Q: What does r²SCAN+U give for Ba$_{3}$MnMo$_{2}$O$_{9}$ (C2)?
A: The stiffness matrix element C$_{11}$ is 234 GPa, the stiffness matrix element C$_{12}$ is 85.0 GPa, the stiffness matrix element C$_{13}$ is 79.5 GPa, the stiffness matrix element C$_{22}$ is 235 GPa, the stiffness matrix element C$_{23}$ is 79.8 GPa and the stiffness matrix element C$_{33}$ is 232 GPa.

Q: What does HSE give for pyrochlore Y2Ti2O7 (Fd-3m)?
A: The calculated E$_{g}$ (direct) is 4.51 eV and the calculated band gap in the presence of spin-orbit coupling is 4.50 eV.

Task: estimate the r²SCAN+U result for Ba$_{2}$CrZrO$_{6}$ (I4/mmm).
Answer: mean atomic volume 13.3 Å3/atom

Q: What does r²SCAN give for La$_{2}$AgZn (Pmm2)?
A: The optical dielectric constant (real part, 633 nm) is -8.0 and the imaginary part of the relative permittivity at 633 nm is 19.

Q: What does r²SCAN give for Zr$_{3}$IrC (Cmcm)?
A: The Zr–C nearest-neighbor distance is 2.32 Å and the Zr–Ir nearest-neighbor distance is 2.74 Å.

Task: estimate the r²SCAN+rVV10 result for Y$_{8}$ZnTe$_{4}$Se$_{3}$ (R$\bar{3}$m).
Answer: ΔE$_{f}$ -1.63 eV/atom

Q: What does r²SCAN give for Sr$_{3}$Pd$_{2}$Au$_{2}$Sn$_{4}$ (Immm)?
A: The electric field gradient V$_{zz}$ at Pd is 4.29 ×10²¹ V/m², the asymmetry parameter of the electric field gradient at Pd is 0.00, the Pd quadrupolar coupling magnitude is 68.5 MHz and the highest zero-field quadrupole resonance frequency of the Pd nuclei is 20.6 MHz.

Q: What does r²SCAN give for Pd$_{2}$AuGa$_{8}$ (C2/m)?
A: The partial DOS of Pd 4d states at E$_{F}$ per eV and Pd atom is 0.12, the partial DOS of Au 5d states at E$_{F}$ per eV and Au atom is 0.062, the partial DOS of Ga 4s states at E$_{F}$ per eV and Ga atom is 0.062 and the partial DOS of Ga 4p states at E$_{F}$ per eV and Ga atom is 0.13.

Q: What does r²SCAN give for La$_{6}$Ag$_{3}$N$_{2}$ (I4/mmm)?
A: The ρλ along the worst axis is 123 ×10⁻¹⁶ Ω m².

Q: What does r²SCAN give for W$_{2}$B (I4/mcm)?
A: The N(E$_{F}$) is 0.54 per eV per atom.

Task: estimate the r²SCAN result for Sc$_{8}$Zn$_{2}$In (C2/m).
Answer: electric field gradient V$_{zz}$ at Zn -1.22 ×10²¹ V/m², asymmetry parameter of the electric field gradient at Zn 1, Zn quadrupolar coupling magnitude 3.59 MHz, highest zero-field quadrupole resonance frequency of the Zn nuclei 0.951 MHz, electric field gradient V$_{zz}$ at In -3.40 ×10²¹ V/m² and asymmetry parameter of the electric field gradient at In 0.31

Q: What does GW (G0W0@HSE06) give for CsZn4As3 (P4/mmm)?
A: The calculated E$_{g}$ (direct) is 0.95 eV, the Z(VBM) is 0.79, the renormalisation factor Z at the conduction-band minimum is 0.80, the calculated band gap in the presence of spin-orbit coupling is 0.86 eV and the calculated minimum vertical band gap in the presence of SOC is 0.86 eV.

Task: estimate the r²SCAN result for LaYMo2Si2C (Cm).
Answer: number of 3p electrons per silicon atom in filled states 2.9, normalized first moment of the occupied Si 3p projected density of states about E$_{F}$ -2.90 eV, number of 2p electrons per carbon atom in filled states 3.2 and normalized first moment of the occupied C 2p projected density of states about E$_{F}$ -3.22 eV

Task: estimate the r²SCAN result for elpasolite Cs2NaScF6 (Fm-3m).
Answer: average QTAIM charge of Cs 0.91 e, average QTAIM charge of Na 0.91 e, average QTAIM charge of Sc 2.23 e and average QTAIM charge of F -0.83 e

Task: estimate the r²SCAN result for C7H4O3S (P21/c).
Answer: electronic band gap at the r2SCAN level without SOC 3.43 eV

Task: estimate the r²SCAN result for Ga$_{4}$Al$_{2}$O$_{9}$ (P$\bar{3}$c1).
Answer: Al–O nearest-neighbor distance 1.86 Å and Ga–O nearest-neighbor distance 1.92 Å

Q: What does r²SCAN give for V$_{4}$W$_{5}$ (C2/m)?
A: The unscreened Drude plasma energy is 5.96 eV, the minimum Drude plasma frequency over polarization directions is 5.58 eV, the −Re(ε)/Im(ε) at a wavelength of 633 nm is 0.06, the solar absorptance α$_{s}$ (opaque) is 35 %, the VLT (10 nm film) is 18 % and the bandwidth of hyperbolic dispersion is 0.00 eV.

Q: What does r²SCAN+rVV10 give for Cs$_{3}$Y$_{3}$NpSe$_{8}$ (R$\bar{3}$m)?
A: The average QTAIM charge of Cs is 0.79 e, the average QTAIM charge of Y is 1.97 e, the average QTAIM charge of Np is 1.92 e and the average QTAIM charge of Se is -1.28 e.

Task: estimate the r²SCAN shifted to the HSE06 gap result for olivine-type Mg$_{2}$SnS$_{4}$.
Answer: n$_{a}$(589 nm) 2.33, index of refraction along b at a wavelength of 589 nm 2.33 and real part of the refractive index for E ∥ c at 589 nm 2.51

Q: What does r²SCAN give for SrCaGa$_{2}$Sn$_{2}$ (P6$_{3}$/mmc)?
A: The ε$_{2}$^inter(0.5 eV) is 3.6, the ε$_{2}$^inter(0.75 eV) is 5.1, the ε$_{2}$^inter(1 eV) is 24, the ε$_{2}$^inter(1.25 eV) is 20, the ε$_{2}$^inter(1.5 eV) is 21 and the ε$_{2}$^inter(2 eV) is 20.

Task: estimate the HSE result for K$_{2}$MnF$_{5}$ (C2/c).
Answer: calculated E$_{g}$ (direct) 4.06 eV

Task: estimate the r²SCAN+rVV10 result for WTe$_{2}$I (Pmmn).
Answer: electric field gradient V$_{zz}$ at W -18.8 ×10²¹ V/m² and asymmetry parameter of the electric field gradient at W 0.89

Q: What does r²SCAN give for Ca$_{2}$MgSi$_{2}$ (P4/mbm)?
A: The average QTAIM charge of Ca is 1.33 e, the average QTAIM charge of Mg is 1.12 e and the average QTAIM charge of Si is -1.89 e.

Q: What does r²SCAN give for RhIr2Pt (Pmm2)?
A: The ε$_{2}$^inter(0.5 eV) is 256, the ε$_{2}$^inter(0.75 eV) is 150, the ε$_{2}$^inter(1 eV) is 73, the ε$_{2}$^inter(1.25 eV) is 54, the ε$_{2}$^inter(1.5 eV) is 44 and the ε$_{2}$^inter(2 eV) is 30.